Calculated properties

According to HSE06 ΔSCF on r2SCAN+rVV10 geometries, a surface Hf atom (bonded to 6 O and F; 3.5 Å below the surface's top heavy atom; one of 2 alike) of F-terminated amorphous HfO$_2$ (6.7 F nm⁻²) (remark: its lab check passed, but had no case like this; one small patch, and a learned potential made the glass; the surface is metastable, as it has a lower form; less sure for a transition metal in a compound) has a core-level Hf 4f7/2 binding-energy shift (relative to the substrate's own line) of 0.46 eV.